At the PBEsol+D3(BJ) level, triclinic Li4Si2SeS5 in P1 (remark: doubtful: it includes the strain energy of another functional's geometry) shows an energy of mixing from Li2SiSe3 and Li2SiS3 in the Cc structure of -2.297 meV/atom.